Simulation summary

clean Rh(111) surface, surface Rh atom (bonded to 9 Rh, and to N of the adsorbate; 0.2 Å above the adsorbate-free surface's top heavy atom; one of 2 alike) beside the adsorbed product of the step Hf(NMe2)4 → Hf(NMe2)3* + NMe2*, coverage = 1.01/nm2 | r2SCAN ΔSCF on r2SCAN+rVV10 geometries (remark: its lab check passed, but had no case like this; the product may have lower forms) | rhodium 3d5/2 electron binding energy below the Fermi level after calibration against a single experimental peak 307.04 eV | ΔEB(Rh 3d5/2) relative to the substrate line -0.18 eV | initial-state term of ΔEB(Rh 3d5/2) relative to the substrate line -0.32 eV | core-hole screening contribution to the Rh 3d5/2 BE shift relative to the substrate signal 0.14 eV